mBEEF gives ordered Sc0.25Ga0.25Al0.5N (Pm) a cell volume per atom of 11.5 A^3/atom. DFT (PBEsol) gives NaLi2MoF6 (R-3) a heat of formation of -2.61 eV/atom. rev-vdW-DF2 gives FeSi (Pm-3m) (+2% biaxial strain parallel to (111)) a near-Fermi-level density of states (DOS, window half-width ≈ 0.2 eV) of 0.347 states/eV per atom, an energy relative to the unstrained structure of 8.369 meV per atom and a mean in-plane normal stress in the tension-positive convention of 6.609 GPa. r²SCAN+rVV10+SOC predicts that CuSc4AlTe8 (P-42m) has a heat of formation of -0.86 eV/atom.